Computed values

At the GGA-PBE level, Sr2HfNbO6 (space group P4/mmm) (remark: doubtful: it includes the strain energy of another functional's geometry) shows a formation energy of -3.09 eV atom⁻¹.
According to HSE06@PBE, ordered Cd0.125Hg0.125Zn0.75S (space group P3m1, no. 156) (+6.75% shear strain between [11-20] and [1-100]) has a computed E_gap of 1.71 eV.